Simulation summary

## amorphous InGaZnO4 quenched at 270 K/ps, Zn atom (bonded to 4 O; 2.78 Å from the defect) at an O vacancy holding two H (charge 0; as two H on metals; the missing O was bonded to 2 Ga and 1 Zn; nearest metals Zn at 1.8 Å, Ga at 2.0 Å, Ga at 2.2 Å, In at 3.6 Å and Zn at 3.7 Å)
r2SCAN results
remark: not checked against measurements; a learned potential made the glass; includes a lasting rearrangement of the glass; with the core hole its sign may differ
initial-state Zn 1s core-level binding energy shift relative to the Zn average in the defect-free film: -0.10 eV
ΔEB(Zn 1s, initial state) with respect to the same site in the defect-free cell: -0.48 eV